Computed values

formula, space group, case, method, result
CdS, R3m, "+2.25% biaxial strain in the (0001) plane, other dimensions held", PBEsol, strain energy per atom 10.33 meV atom⁻¹; mean biaxial stress (tension positive) 2.844 GPa
4H-SiC, P63mc, -1.5% biaxial strain in the (11-20) plane, r2SCAN, strain energy per atom 8.630 meV atom⁻¹; mean biaxial stress (tension positive) -9.003 GPa
GaInSTe, P-3m1, "-1.5% biaxial strain in (0001), no Poisson relaxation", BEEF-vdW, strain energy per atom 3.310 meV atom⁻¹; mean biaxial stress (tension positive) -1.084 GPa
pyrochlore Ti2Lu2O7, -, -0.5% strain applied along the [001] axis, r²SCAN+rVV10+SOC, "strain energy per atom 0.282 meV atom⁻¹; uniaxial stress (+ tensile, − compressive) -1.604 GPa"
Ca4TeSeF4, Cmmm, "+3% biaxial strain in (001), no Poisson relaxation", PET-OMAD-S (machine-learned potential), strain energy per atom 12.05 meV atom⁻¹; mean biaxial stress (tension positive) 3.263 GPa
ZrGeO4, I41/amd, +0.5% (001) biaxial strain, PBEsol, strain energy per atom 0.615 meV atom⁻¹; mean biaxial stress (tension positive) 1.663 GPa
ilmenite-type MgGeO3, R-3, -1.5% (10-10) biaxial strain, rigid-ion Morse (force field), strain energy per atom 5.082 meV atom⁻¹; mean biaxial stress (tension positive) -5.631 GPa
IrLiSe2, R-3m, -1.5% (11-20) biaxial strain, PBEsol, strain energy per atom 2.878 meV atom⁻¹; mean biaxial stress (tension positive) -1.728 GPa